Calculated properties

formula, space group, system, method, remark, ²⁹Si principal hyperfine coupling constant (smallest in magnitude) [MHz], ²⁹Si A-tensor principal component of second-largest magnitude [MHz], ²⁹Si A-tensor eigenvalue of greatest magnitude [MHz]
4H-SiC, -, "Pd at the Si position, 4H polytype, charge -1, spin 3/2, on the hexagonal site of Si, about C3v symmetry, nucleus: Si with 4 C at 1.87 to 1.89 Å, 6.18 Å from the atom with the most spin, mean of 3 alike", HSE06 hybrid DFT, the isotropic part lacks core polarization, -2.02, -2.03, -2.60
diamond cubic Si, Fd-3m, "Pt on Si's site next to S on Si's site, charge +1, spin 1/2, about C1 symmetry, nucleus: Si with 1 Pt at 2.33 Å and 3 Si at 2.34 to 2.41 Å, 2.33 Å from the atom with the most spin", HSE06 hybrid DFT, the isotropic part lacks core polarization, -28.3, -30.2, -51.6